compound	system	theory	remark	net Co growth per cycle (100 °C) [atoms/nm²]	net Si growth per cycle (100 °C) [atoms/nm²]	net Co growth per cycle (200 °C) [atoms/nm²]	net Si growth per cycle (200 °C) [atoms/nm²]	net Co growth per cycle (300 °C) [atoms/nm²]	net Si growth per cycle (300 °C) [atoms/nm²]
thermal ALD of CoSi2 on Co/Si-terminated CoSi2(110) from Co(iPr-dad)2, then Si2Cl6, then H2	doses: 10 Pa for 2 s then 100 Pa for 10 s then 100 Pa for 10 s, with 5 s purges, iPr-dad: 1,4-diisopropyl-1,4-diazabutadiene	a mean-field microkinetic model on optB88-vdW//rev-vdW-DF2 (worse than guessing on published processes)	this model missed its lab check; the model has no sink for the precursor's carbon, so any that stays limits growth; no growth of CoSi2, with solid Si3N4 favoured; that may be false, as this functional puts deposition too far uphill	0.00	0.00	0.00	0.00	0.00	0.00